DFT results

r²SCAN+rVV10 run on metal–ferroelectric–metal stack (Pca2_1 Hf0.5Zr0.5O2 (001) film, ZrN (001) electrodes, short-circuited), 8 cation planes thick, ordered alloy, rock-salt ZrN strained to fit the film, abrupt single-domain model, polarization counted from cubic fluorite, polarized from bottom to top, with one O moved from the film's outermost layer into the electrode at the top interface, one per 53 Å², neutral cell (remark: not checked against measurements) finished: electrons transferred from defect to bottom-electrode atoms (Bader) = 0.04, defect-to-top-electrode electron transfer (Bader, electrode atoms only) = -0.77, net Bader charge of the moved O = -1.32 e, depth of the relocated O measured from the electrode's first metal plane into the electrode = 0.99 Å